{"formula": "Fe-Al compound Fe4Al3", "sg": "I4/mmm", "xc": "r²SCAN", "incompressibility [GPa]": 142}
{"formula": "Li11Mn12(BO3)12", "sg": "P1", "xc": "r2SCAN+U", "remark": "the magnetic order is undecided", "highest magnetic moment on any atom [Bohr magnetons]": 4.15, "μ_0M [T]": 0.02, "FM stabilisation energy against the most favourable competing order [meV per magnetic atom]": -14}
{"formula": "Mn2TiO4 (manganese titanium oxide)", "sg": "P4322", "case": "u: 6.6, double counting: following, bands: pbesol, kelvin: 600", "xc": "PBEsol+DMFT at 600 K with U = 6.6 eV, paramagnetic", "largest long-lived local moment of the paramagnet along a single axis from dynamical mean-field theory [Bohr magnetons]": 4.83, "largest DMFT instantaneous local moment m_inst along the spin quantisation axis [Bohr magnetons]": 4.85}
{"formula": "Zr-Ir compound Zr4Ir", "sg": "I4/m", "case": "(121) slab", "xc": "r²SCAN", "surface energy [J/m²]": 1.62}